Simulation summary

crystal  space group  theory  bulk modulus [GPa]
monoclinic Hf2NbC2 (hafnium niobium carbide)  C2/c  r²SCAN  196